{"compound": "CsCl-type SiCo", "system": "point defect Pt(Co), 1/16 substitution", "method": "r2SCAN meta-GGA", "largest spin moment on one atom [μB]": 1.038}
{"compound": "hexagonal close-packed Ni(10-10) surface", "system": "slab thickness = 8.6 Å", "method": "DFT (PBE)", "surface energy [J/m2]": 1.94, "expt.": "Ni (Fm-3m): mean surface energy = 2.28 J/m²"}
{"compound": "WVS2Se2", "space_group": "P3m1", "method": "r2SCAN meta-GGA", "density of states within about 0.4 eV of the Fermi level [states/eV per atom]": 0.186, "spin polarisation near the Fermi level [%]": -44.10, "largest spin moment on one atom [μB]": 0.992}
{"compound": "Bi3SbTe6", "space_group": "Pm", "method": "DFT-LDA", "remark": "doubtful: it includes the strain energy of another functional's geometry", "formation energy [eV/atom]": -0.17}
{"compound": "rock-salt SnSb", "space_group": "Fm-3m", "system": "point defect Vac(Sn)^0, supercell of 32 atoms, under antimony-rich conditions", "method": "PET-OMAD-S (machine-learned potential)", "formation energy [eV]": 1.31}
{"compound": "Sc2AlGaO6", "space_group": "R3", "method": "PBE0", "remark": "doubtful: it includes the strain energy of another functional's geometry", "energy of mixing from ScAlO3 and ScGaO3 in the R3c structure [meV/atom]": 4.343}
{"compound": "ordered Sn0.625Ge0.375", "space_group": "P-43m", "method": "PET-MAD-S 1.6 (machine-learned potential)", "volume [Å³/atom]": 30.7}
{"compound": "ThO2", "space_group": "Fm-3m", "system": "point defect H(O), 1/16 substitution", "method": "r2SCAN meta-GGA", "substitution energy [eV]": 6.47}
{"compound": "double perovskite LiLa2RuO6(010) surface", "system": "slab thickness = 5.8 Å", "method": "DFT (PBE)", "remark": "not the ground state", "magnetic moment [μB/atom]": 0.30}
{"compound": "Ga2AlAs3", "space_group": "Cm", "system": "point defect Vac(Al)^0, 30-atom cell, μ_i = μ_i(pure element)", "method": "DFT (PBE)", "remark": "doubtful: it includes the strain energy of another functional's geometry", "formation energy [eV]": 3.22}
{"compound": "CsCl-type PdAl(110) surface", "system": "slab thickness = 6.5 Å", "method": "DFT (PBE)", "mean distance to the nearest neighbour [Å]": 2.621, "distance between the film's outermost nuclei [Å]": 4.426, "shortest distance between two atoms [Å]": 2.574}
{"compound": "ordered Nb0.5Ta0.5(100) surface", "space_group": "Cmmm", "system": "slab thickness = 9.8 Å", "method": "DFT (PBE)", "remark": "doubtful: it includes the strain energy of another functional's geometry", "surface energy [J/m2]": 2.38}
{"compound": "CdI2-type MgI2", "system": "isolated sheet, 4L", "method": "DFT-LDA", "electron affinity [eV]": 3.01}
{"compound": "CoSe(11-20) surface", "space_group": "P6_3/mmc", "system": "slab thickness = 5.3 Å", "method": "DFT (PBE)", "remark": "doubtful: it includes the strain energy of another functional's geometry", "surface energy [J/m2]": 0.44}
{"compound": "InAl2N3", "space_group": "Cm", "system": "neutral Al vacancy (site 2 of 4), 36-atom cell", "method": "DFT (PBE)", "calculated widest gap near the Fermi level [eV]": 1.026, "calculated gap between filled and empty levels [eV]": 0.000}
{"compound": "Ru4CuAg3", "space_group": "R-3m", "method": "DFT (PBE)", "remark": "doubtful: it includes the strain energy of another functional's geometry", "energy of mixing from RuCu and RuAg in the R-3m structure [meV/atom]": 23.02}